1. bulk diffusion of Zn in Ir: DFT (r2SCAN) (remark: this method missed its lab check) overall diffusion activation energy (migration plus any defect formation) 4.11 eV
2. in-plane diffusion of Cl in the Σ = 7 (321)[$\bar{1}$11] symmetric tilt grain boundary of Rh (fcc): DFT (PBEsol) (remark: the same calculation in r2SCAN missed its lab check) diffusion activation energy along [$\bar{1}$11], including any defect formation 1.90 eV, diffusion activation energy along [1$\bar{4}$5], including any defect formation 2.00 eV, minimum activation energy over directions, referenced to bulk diffusion -1.28 eV, activation energy of the triple product sδD_gb minus that of bulk diffusion (easiest direction) -2.89 eV